Calculated properties

* cadmium zinc telluride (Cd$_{2}$ZnTe$_{3}$) (space group #5): r2SCAN calculated widest band gap in the vicinity of the Fermi level 1.293 eV, calculated HOMO-LUMO energy gap ΔE$_{HL}$ 1.293 eV
* rutile germanium dioxide (space group #136), selenium on the germanium site, 25% Se-doped: LDA calculated widest band gap in the vicinity of the Fermi level 1.403 eV, calculated HOMO-LUMO energy gap ΔE$_{HL}$ 1.403 eV [measured: undoped GeO2 (rutile, P42/mnm): optical gap = 5.35 eV (direct-allowed transition)]
* InAlAsSb (space group P3m1), neutral In-on-Al antisite, 36-atom cell: r²SCANh calculated widest band gap in the vicinity of the Fermi level 0.773 eV, calculated HOMO-LUMO energy gap ΔE$_{HL}$ 0.773 eV
* YLuS3 (space group Cmcm), neutral Lu interstitial, 30-atom cell: HSE06 calculated widest band gap in the vicinity of the Fermi level 1.331 eV, calculated HOMO-LUMO energy gap ΔE$_{HL}$ 0.000 eV
* ZrP$_{2}$O$_{6}$F$_{2}$, neutral phosphorus monovacancy in a sheet, periodic cell with 33 atoms: PBEsol (remark: doubtful) calculated widest band gap in the vicinity of the Fermi level 1.853 eV
* Al$_{2}$Ga$_{6}$As$_{3}$Sb$_{5}$ (space group #6): HSE06 calculated widest band gap in the vicinity of the Fermi level 1.003 eV, calculated HOMO-LUMO energy gap ΔE$_{HL}$ 1.003 eV
* rubidium magnesium cadmium fluoride (Rb$_{2}$MgCdF$_{6}$) (space group #123): HSE06 calculated widest band gap in the vicinity of the Fermi level 6.682 eV, calculated HOMO-LUMO energy gap ΔE$_{HL}$ 6.682 eV
* K$_{4}$H$_{3}$Cl (space group #65): r2SCAN calculated widest band gap in the vicinity of the Fermi level 4.120 eV, calculated HOMO-LUMO energy gap ΔE$_{HL}$ 4.120 eV
* chalcopyrite-type CuPN$_{2}$, molybdenum on the phosphorus site, 25% Mo-doped: HSE06 calculated widest band gap in the vicinity of the Fermi level 0.987 eV, calculated HOMO-LUMO energy gap ΔE$_{HL}$ 0.987 eV, total spin magnetic moment of the cell 1 μ_B
* magnesium orthotitanate (Mg$_{2}$TiO$_{4}$) (space group #91), bismuth on the titanium site, substitution level 1/4: LC-ωPBE calculated widest band gap in the vicinity of the Fermi level 3.212 eV, calculated HOMO-LUMO energy gap ΔE$_{HL}$ 0.000 eV
* indium aluminum arsenide (In$_{7}$AlAs$_{8}$) (space group #160): HSE06 calculated widest band gap in the vicinity of the Fermi level 0.565 eV, calculated HOMO-LUMO energy gap ΔE$_{HL}$ 0.565 eV
* hafnium molybdenum oxide (Hf$_{2}$MoO$_{6}$) (space group #2): HISS (remark: doubtful) calculated widest band gap in the vicinity of the Fermi level 3.002 eV